Simulation summary

- removal of the CF3C(O)CC(CF3)O ligand from adsorbed Rh(CF3C(O)CC(CF3)O) on Rh(100) to form Rh* + CF3C(O)CC(CF3)O*: rev-vdW-DF2 (remark: this method puts whole depositions too far uphill; a bond is so stretched that an adsorbate may be little more than its pieces; a ligand is bound by another atom than usual) reaction energy with each species adsorbed separately -0.18 eV